Simulation summary

Compound  Symmetry  Case  Method  Remark  Result
B2 FeCo  -  biaxial ε_∥ = -1%, (111) plane  hybrid DFT (HSE06)  without LO-TO splitting  ω_max(Γ) 288 1/cm
B2 AlRu  #221  (110)-plane biaxial strain: +1.5%, cell clamped out of plane  DFT (r2SCAN)  -  lowest optical phonon frequency at Γ (imaginary shown as negative) 294.6 1/cm
ordered Cs₀.₅K₀.₅AuF₄  #44  -  DFT (r2SCAN)  -  directionally averaged hole effective mass (harmonic mean) 2.460 mₑ
BiTaLi₂O₆  #146  biaxial ε_∥ = +1%, (0001) plane  DFT (r2SCAN)  -  strain-induced change in total energy 1.521 meV atom⁻¹; mean in-plane stress σ_∥ (positive = tensile) 2.191 GPa
WPtGe  P4/nmm  -  DFT (r2SCAN)  -  volume 16.2 Å3/atom
Sc2AlSi2  Immm  -  DFT (r2SCAN)  -  average DOS within approximately ±0.2 eV of the Fermi level 0.472 states/eV per atom; Drude plasma energy ħω_p averaged over directions 4.324 eV; ρ × λ (directional average) 14.59 10⁻¹⁶ Ω m²
Ga₂Au₂Ba  #139  -  hybrid DFT (HSE06)  without LO-TO splitting  ω_max(Γ) 162 1/cm
GaIr₂V  #225  -  DFT (r2SCAN)  -  calculated band gap 0.00 eV